NH2/NH3-terminated AlN(0001), with NH2 on 3/4 and NH3 on 1/4 of the topmost Al atoms, reaction N-H* + MoO2Br2 → N-MoOBr2(OH)*, 1.00 nm² surface unit cell | optB88-vdW//r2SCAN+rVV10 (remark: r2SCAN+rVV10 missed its lab check on barriers; a lower path may exist; a proton moves first, over the path's highest saddle; other bonds change too; the polar slab has an unscreened field) | transition-state energy (relative to the separated reactants, after a proton's move): -0.52 eV
aqueous Si-O scission with H2O2 as the etching species (no O-O cleavage, Si(OSiH3)2F-OSiH3 cluster for SiO2), 1 M etchant, 3 more waters treated explicitly, associative channel, distinct from the lowest-lying path found | ωB97M-V/SMD//B3LYP-D4 (remark: this method missed its lab check) | largest free energy barrier at 25 °C measured from the reactants or any preceding minimum: 84.5 kJ mol⁻¹
low-density a-InGaZnO4 (ρ = 5.24 g/cm³), O atom (bonded to 1 In, 1 Ga and 1 Zn at 1.79 to 2.06 Å), quenched sample no. 5, free of defects | HSE06 on r2SCAN geometries (remark: such values missed their lab check; a learned potential made the glass; the sign means little, as η is near 1) | NQCC C_Q for ¹⁷O: -4.23 MHz
a-Si3N4 with 4.3 NH2 sites and 4.3 NH sites per nm² of surface, C atom (bonded to H and 2 C; one of 3 alike) of intact adsorbed pyridine, θ = 0.86 nm⁻² | r2SCAN ΔSCF on r2SCAN+rVV10 geometries (remark: its lab check passed, but had no case like this; one small patch, and a learned potential made the glass; the surface is metastable, as it has a lower form; less sure, as electrons probably drifted into a level that the hole pulls down) | C 1s core-level binding energy (CLBE, from the surface's pre-adsorption vacuum level, aligned to one measured peak): 289.71 eV
cobalt disilicide (No. 225), Na diffusion via vacancies, substitutional on the Si site, paired with V_Si | r2SCAN meta-GGA (remark: not checked against measurements; the host rearranges differently round the pair and the lone vacancy) | impurity–vacancy binding energy (positive if attractive): 2.15 eV
cubic SrTiO3 (Pm-3m), Hf on Sr's site | r2SCAN with HSE06 band edges + a hydrogenic model with r2SCAN's band mass (remark: spin-orbit coupling matters here, and is left out; less sure for a partly filled d or f shell; the host's gap is unsure) | (2+/1+) charge transition level above the VBM: 3.33 eV | (2+/1+) charge transition level below the CBM: 0.00 eV | (1+/0) charge transition level above the VBM: 3.33 eV | (1+/0) charge transition level below the CBM: 0.00 eV
bare TiN(100), reaction [C6H6N]* + TiCl4 → Cl* + [C6H6N]TiCl3 at a full inhibitor layer of aniline (bound by aniline → C6H6N* + ½ H2; 4.5 per nm²), 1.78 nm² cell | optB88-vdW//r2SCAN+rVV10 (remark: not checked against measurements) | reaction energy from the separated reactants to the separated products: 0.32 eV
cyclo[CH2CH2CH2CH2CH2] adsorbed on Si-terminated hexagonal MoSi2(10-11) | optB88-vdW//rev-vdW-DF2 (remark: the same calculation in rev-vdW-DF2 missed its lab check on binding energies) | ΔG_ads (harmonic approximation, 200 °C, 10 Pa): 0.62 eV | ΔG_ads (harmonic approximation, 300 °C, 10 Pa): 0.85 eV | ΔG_ads (harmonic approximation, 400 °C, 10 Pa): 1.08 eV
α-cristobalite SiO2(101) with 4.9 single silanols per nm², etch step (*O)3Si(OH) + HF(g) → (*O)2SiF(OH) + *OH (HF breaking the Si-O back bond), 1.63 nm² cell | ωB97M-V//r2SCAN+rVV10 with a CCSD(T) cluster correction (remark: not checked against measurements) | initial-state adsorption energy E_ads (negative values indicate binding): -0.62 eV | product energy with respect to the separated reactants: 0.19 eV
reaction W((CH3)3CN)2(N(CH3)2)2* → W(CH3C(CH2)(CH3)N)((CH3)3CN)(N(CH3)2)2* + H* on Si-terminated tetragonal WSi2(112) | RPBE//rev-vdW-DF2 (remark: this method puts whole depositions too far uphill) | ΔE of reaction with adsorbates at infinite separation: -0.14 eV
perovskite (SrTiO3)_8 containing 4 substitutional Ba at Sr positions, one quasi-random cell, (001) film at +3% biaxial strain, space group Ama2, pseudocubic axes a ≤ b | r2SCAN+rVV10 (remark: not checked against measurements; for one orientation of the dopants; the cell is polar, so this may be a frozen ferroelectric's response; omits the quantum motion that keeps real SrTiO3 non-polar; includes local shifts around the defects) | P_ion (formal charges): 31.6 μC/cm2
process e⁻ + HfF3(NH3) → HfF2(NH3)⁻ + F (DEA, gas phase, product anion as loosely associated fragments) | ωB97M-V//ωB97X-D3(BJ) (remark: not checked against measurements) | reaction threshold energy from thermochemistry at 0 K: 6.45 eV
CH3N* dissociation to CH2N* + H* at the (111) surface of copper | optB88-vdW//rev-vdW-DF2 (remark: the same calculation in rev-vdW-DF2 missed its lab check) | barrier height from the adsorbed reactant to the transition state: 1.16 eV
zinc-blende InP (F-43m), Sn migration by the vacancy mechanism, path: the lowest for long-range travel, on In's site, paired with a vacancy of In, charge -2 | r2SCAN meta-GGA (remark: this method missed its lab check) | energy barrier to migration with the cell volume changed hydrostatically by -1.5%: 1.969 eV | energy barrier to migration with the cell volume changed hydrostatically by +1.5%: 1.943 eV | migration energy at -2% biaxial strain in the (001) plane for the most favorable orientation: 1.811 eV | lowest migration barrier over all orientations with uniaxial stress along [110] giving -1% strain: 1.903 eV | lowest migration barrier over all orientations with uniaxial stress along [110] giving +1% strain: 1.921 eV
Ru(C2H5)Cl3* on Al-terminated RuAl(100) | rev-vdW-DF2 (remark: this method missed its lab check) | ΔE_f [Ru(s), CH4(g), HCl(g), H2(g) reference]: -2.86 eV
ruthenium (No. 225), substitutional Mn on the Ru site at the (111) intrinsic stacking fault | r2SCAN meta-GGA (remark: not checked against measurements) | E_seg at the site nearest the fault plane, negative for binding: 0.196 eV | minimum segregation energy among sites near the fault, negative if attractive: -0.057 eV
zinc sulfide (No. 216), substitutional Co on the Zn site at the (111) intrinsic stacking fault, net charge 0 e | PBEsol on r2SCAN geometries (remark: not checked against measurements) | E_seg at the site nearest the fault plane, negative for binding: 0.043 eV | minimum segregation energy among sites near the fault, negative if attractive: 0.002 eV
amorphous indium gallium zinc oxide with an atomic ratio of In:Ga:Zn = 4:2:3, Ga atom (bonded to 4 O; 3.45 Å from the defect) at an O vacancy holding one H (charge -1; as H on metal; the missing O was bonded to 2 In and 1 Zn; nearest metals In at 1.7 Å, In at 2.1 Å, Zn at 2.1 Å, In at 3.4 Å and In at 3.5 Å) | LAK on r2SCAN geometries (remark: such values missed their lab check; a learned potential made the glass; metals trap two of the electrons, and in HSE06 such forms are almost never as stable as charge +1) | nuclear quadrupole coupling constant C_Q of ⁷¹Ga: -9.7 MHz
ZnO (P63mc) with In on 2.78% of the Zn sites (1.2×10²¹ cm⁻³), periodic array of neutral dopants, at the undoped r2SCAN lattice, no spin-orbit coupling | r2SCAN meta-GGA (remark: the same calculation in HSE06 missed its lab check) | theoretical band-gap change ΔE_g for jellium electron doping of the pure host to the same carrier concentration: -0.025 eV | blue shift of the absorption edge of the undoped host at the same electron concentration in jellium: 1.335 eV | optical effective mass for the same electron doping modelled by a uniform neutralising background instead of dopants: 0.469 m_0 | Drude plasma frequency of the pristine host with the same electron concentration and a uniform compensating background: 1.86 eV
t-phase HfO2 (P42/nmc) with 6.25% Gd (cation-site basis) and 1.56% compensating O vacancies (O-site basis), zero stress, one Hf30Gd2O63 special quasirandom structure (SQS) | r2SCAN meta-GGA (remark: not checked against measurements; the tetragonal cell has distorted in this method; 4f levels left out) | theoretical energy gap (counting any defect levels): 4.82 eV
periodic (100) heterostructure of rutile-structured TiO2 and GeO2, 1:1 cation layers per repeat, no external stress | HSE06 on r2SCAN+rVV10 geometries (remark: not checked against measurements) | energy with respect to 0.5 rutile TiO2 + 0.5 rutile GeO2: 25.9 meV per formula unit
H-terminated Si(100)-(2×1) with one H per dimer atom, reaction Si-H* + Zr(NMe2)4 → Si-Zr(NMe2)3* + HNMe2 (ligand exchange on a hydrogen-ended surface), surface cell area 1.18 nm² | transition-state theory on rev-vdW-DF2//r2SCAN+rVV10 (remark: not checked against measurements) | log10[k(100 °C)/s⁻¹], starting from the adsorbed state: 6.2 | log10[k(200 °C)/s⁻¹], starting from the adsorbed state: 7.5 | log10[k(300 °C)/s⁻¹], starting from the adsorbed state: 8.3 | log10[k(400 °C)/s⁻¹], starting from the adsorbed state: 8.8
Se substituting for Ga in free-standing monolayer GaSe | r2SCAN+rVV10 (remark: not checked against measurements) | neutral formation energy referenced to solid Se and solid Ga: 2.89 eV | formation energy of the neutral defect under Ga-rich conditions: 4.15 eV | formation energy of the neutral defect under Se-rich conditions: 1.63 eV
wurtzite GaN, (0001) film at -2% biaxial strain | r2SCAN+rVV10 | volume per cation site: 21.93 Å3 | lattice constant ratio (c/a): 1.678 | mean u parameter: 0.3715 | average in-plane normal stress, (σ_1 + σ_2)/2, tension positive: -9.8 GPa